ωB97X-D3(BJ) run on reactant complex of the gas-phase ligand exchange Cu(P(CH3)3)(acac) + AlH3 → CuH(P(CH3)3) + AlH2(acac), singlet; acac: acetylacetonate finished: relative entropy at 298 K and 1 bar (vs. separated reactants) = -161.3 J/(mol K), sum of Hirshfeld charges on the atoms of the first reactant = 0.34 e
ωB97X-D3(BJ) run on reactant adduct of the vapor-phase abstraction step HfF₄ + CH₃ → HfF₃ + CH₃F, doublet spin state finished: relative entropy at 298 K and 1 bar (vs. separated reactants) = -109.1 J/(mol K), Hf–C distance for the extra bond between the two reactants = 2.84 Å, Mayer bond order for the additional inter-reactant Hf-C bond = 0.25, sum of Hirshfeld charges on the atoms of the first reactant = -0.16 e, N_α − N_β on the first reactant fragment = 0.14